[rev-vdW-DF2] Ge3Cl2Br4 [P-3m1]: volume = 28 Å^3/atom
[rev-vdW-DF2] Al2B5N4As3 [R3m]: volume = 11 Å^3/atom
[MVS] CdPO2F [P21/m] (remark: doubtful): reciprocal of the direction-averaged inverse hole effective mass = 1.527 m_0
[revTPSS] LaNi2SiN [Cmcm]: density of states within about 0.2 eV of the Fermi energy = 0.546 states/eV per atom
[DFT (PBEsol)] SiO2 [P21/c], -2% biaxial strain in the (001) plane: total (electronic + ionic) dielectric constant = 4; vs observed: unstrained SiO2 (amorphous, vitreous silica): static permittivity 3.8 (293 K)
[DFT (PBEsol)] NaBaCdSb [P4/nmm] (remark: without LO-TO splitting): highest Γ-point phonon frequency = 142 cm⁻¹
[DFT (PBEsol)] In4O3 [I4/mmm]: volume = 16 Å^3/atom
[evGW0@r2SCAN] In2ZnGeO6 [R3]: calculated smallest direct gap = 3.646 eV
[r2SCAN+D3(BJ)] TiHfS4 [P-3m1]: calculated band-gap energy = 0.4 eV
[HSE06+D3] xenon [Fm-3m]: calculated band-gap energy = 7.4 eV; vs observed: Xe (solid, Fm-3m): band gap 9.3 eV (55 K)
[DFT (PBEsol)] Hg2SeTe [R3m]: G_VRH = 13.80 GPa, Young's modulus (Voigt–Reuss–Hill average) = 37.61 GPa, elastic stiffness constant C11 = 68.74 GPa, elastic stiffness constant C12 = 36.34 GPa, elastic stiffness constant C13 = 31.73 GPa, elastic stiffness constant C33 = 74.22 GPa
[DD-PBE0] Al2Ba2O5 [P4/mmm]: calculated smallest direct gap = 3.331 eV
[r2SCAN meta-GGA] InAsO4 [P21/c]: mass density = 6.510 g/cm³, average nearest-neighbor distance ⟨d_NN⟩ = 1.871 angstrom, lattice constant a = 5.472 angstrom, lattice parameter b = 4.677 angstrom, unit-cell parameter c = 5.370 angstrom, lattice angle β of the conventional cell = 109.6 degrees
[DFT (PBEsol)] Rh3Pd [Imm2], on the lattice of Co3Pd: average nearest-neighbor distance ⟨d_NN⟩ = 2.514 angstrom, mean Rh-site bond distance (CN = 12) = 2.538 angstrom
[PET-OMat-S (machine-learned potential)] NbW8 [I4/mmm]: formation energy from the elements = 0.0 eV/atom
[optB88-vdW] HfGe [P63/mmc]: density of states within about 0.2 eV of the Fermi energy = 0.349 states/eV per atom, mean Fermi velocity ⟨v_F⟩ = 4.907 10⁵ m/s
[mTASK] ZnBa3As2O [P4/mmm], at p = 2 GPa: calculated smallest direct gap = 2.039 eV
[TPSS] Ga2TaZr3 [P-3m1], lattice parameters set to Zr3TaSn2 values: density of states within about 0.2 eV of the Fermi energy = 0.924 states/eV per atom
[DFT (PBEsol)] H4MnAs3NS6 [R3], +2.25% biaxial strain in the (0001) plane (remark: doubtful): reciprocal of the direction-averaged inverse hole effective mass = 1.386 m_0
[DFT (PBEsol)] InAu2Mn [Pmmm]: formation energy from the elements = 0.0 eV/atom
[AK13] Pb3MgS4 [C2/m], +1% (001) biaxial strain: reciprocal of the direction-averaged inverse hole effective mass = 0.345 m_0
[SevenNet-0 (machine-learned potential)] Hf2GeSiO8 [I-4], +0.5% biaxial strain in the (001) plane: total energy per atom referenced to zero strain = 0.719 meV/atom, avg. in-plane stress (+ = tension) = 2.251 GPa
[MACE-MPA-0+D3(BJ) (machine-learned potential)] HfTiSnS6 [R-3], R-3 order with 100% unlike pairs (remark: doubtful: it relaxed to a cell whose proportions differ from the given one's by over 8%): G_VRH = 25.47 GPa, Young's modulus (Voigt–Reuss–Hill average) = 65.76 GPa, maximum zone-centre phonon frequency ω_max of the modelled cell = 337.2 cm⁻¹, relative energy vs. R3 ordering = 0.004 meV/atom, ν (Hill average) = 0.291
[DFT (PBEsol)] Pd4RuFe3Sc8 [I4/mmm], at p = 12 GPa: volume = 15 Å^3/atom